Within HSE06, ordered Sn₀.₅Ge₀.₅ [P3̄m1, #164] (at p = 2 GPa) is found to have a lowest optical phonon at the zone centre (negative if imaginary) of 36.68 cm⁻¹.

ordered Sr₀.₇₅Ca₀.₂₅O [Pm3̄m, #221] was studied in PBEsol (remark: without LO-TO splitting), where its top optical phonon equals 338 cm-1.

AcScTeO₆ [P312, #149] was studied in PBEsol, where its volume equals 14.6 Å³/atom.

Ga₄Al₂P₃As₃ [P4̄m2, #115] (+3% uniaxial deformation along [100]) was studied in r2SCAN (remark: without LO-TO splitting), where its top optical phonon equals 431 cm-1.

TiPtGe [P6₃mc, #186] was studied in PET-OMAD-S (machine-learned potential), where its lowest optical phonon at the zone centre (negative if imaginary) equals 75.51 cm⁻¹.

RbLiHgTe₂ [I4̄m2, #119] was studied in PBEsol, where its elastic Debye temperature equals 139.3 K.

Within r2SCAN, YInCu [I4mm, #107] is found to have a volume of 21.0 Å³/atom.

Within BEEF-vdW, CaScLi₂Ga₂ [P3̄m1, #164] (remark: doubtful: the pseudopotential, basis or grid may have caused an error; without LO-TO splitting) is found to have a top optical phonon of 424 cm-1.